{"compound": "the reaction CH2C(O)CHC(CH2)O* + O* → CH2C(O)CHC(CH)O* + OH* on Mo(321)", "method": "harmonic transition-state theory on RPBE//rev-vdW-DF2", "log10 of the forward rate constant in s⁻¹ at 200 °C, per site at unit coverages": -0.1, "log10 of the forward rate constant in s⁻¹ at 300 °C, per site at unit coverages": 2.2, "log10 of the forward rate constant in s⁻¹ at 400 °C, per site at unit coverages": 3.8, "log₁₀(k_−1/s⁻¹), reverse step, per site with θ = 1 for each reacting adsorbate, T = 300 °C": 2.7}